{"formula": "HfGeO4 (hafnium germanate)", "sg": "I41/a", "case": "Cu replacing Hf, 1 out of 8", "xc": "r2SCAN", "total spin magnetic moment of the cell [μ_B]": 3, "maximum spin magnetic moment on a single atom [μ_B]": 1.006}
{"formula": "PbS2Zn", "sg": "P3m1", "case": "neutral Pb vacancy (3-fold site), 32 atoms per supercell", "xc": "rVV10", "remark": "doubtful: the moment doesn't fit the electron count, so bands are partly filled on this k-mesh", "total spin magnetic moment of the cell [μ_B]": 1.888, "maximum spin magnetic moment on a single atom [μ_B]": 0.439}